Calculated properties

| Compound | Case | Functional | Remark | Segregation energy relative to a substitutional site in bulk Al₃Sc (negative = favorable segregation) [eV] |
|---|---|---|---|---|
| W substituting for Al at the Σ5 (210)[001] symmetric tilt grain boundary in L12 Al3Sc | substituting for Al 2.9 Å from the boundary plane, one solute atom per 1.12 nm² | r²SCAN | not checked against measurements | -0.42 |